At the HSE06 ΔSCF level, an O atom (bonded to 4 Hf at 2.07 to 2.78 Å; 4.7 Å from the defect's centre; 4.0 Å into the amorphous HfO2 from the interface) at an O vacancy (charge +2; 0.4 Å into the amorphous HfO2 from the interface) in a stack of amorphous HfO2 on amorphous In3GaZn2O8 (remark: atoms' shifts narrowly missed their lab check; one small model of the interface; includes a wider rearrangement of the stack; atoms move off their sites) shows a ΔBE (O 1s, same atom, with defect minus without) of 0.68 eV.
According to r²SCAN ΔSCF, an O atom (bonded to 1 Hf at 2.10 Å and 3 Mo at 2.11 to 2.29 Å; 2.2 Å from the defect's centre; 1.5 Å into the monoclinic HfO2(010) from the electrode's outer plane) at an O vacancy (1.7 Å into the monoclinic HfO2(010) from the electrode's outer plane) in a stack of m-HfO$_2$(010) between two Mo(110) contacts (5.6 extra O/nm²) (remark: atoms' shifts narrowly missed their lab check; one small model of the interface) has a ΔBE (O 1s, same atom, with defect minus without) of 0.20 eV.
According to HSE06 ΔSCF on r²SCAN geometries, an O atom (neighbours Zn at 1.95 Å (which has 4 O), Zn at 1.96 Å (4 O), Zn at 2.17 Å (5 O), In at 2.18 Å (6 O); 3.18 Å from the defect) at an O vacancy holding one H (charge +1; as H on metal; the missing O was bonded to 4 Zn; nearest metals Zn at 1.9 Å, Zn at 2.0 Å, Zn at 2.1 Å, Zn at 3.1 Å and Zn at 3.1 Å) in amorphous In-Zn oxide (In:Zn = 1:5) (remark: not checked against measurements; a learned potential made the glass; without the cell's charged background, about 0.2 eV higher per unit of positive charge) has a core-electron binding energy shift ΔCEBE of O 1s from the O mean in the defect-free film of -0.64 eV.
At the PBEsol ΔSCF on HSE06 geometries level, an O atom (bonded to 4 Hf at 2.08 to 2.20 Å; 2.7 Å from the defect's centre; 5.2 Å into the monoclinic HfO2 from the interface) at an O vacancy (charge -2; 5.9 Å into the monoclinic HfO2 from the interface) in a stack of layer of (001)-oriented m-HfO$_2$ with an amorphous SiO$_2$ underlayer (remark: atoms' shifts narrowly missed their lab check; one small model of the interface) shows an O 1s BE shift vs. the mean BE inside defect-free m-HfO$_2$ of -0.16 eV, an initial-state contribution to the O 1s core-level shift relative to the average line inside defect-free monoclinic HfO$_2$ of -0.02 eV and a final-state (screening) contribution to the O 1s binding-energy shift with respect to the mean peak position inside the monoclinic HfO$_2$ without the defect of -0.14 eV.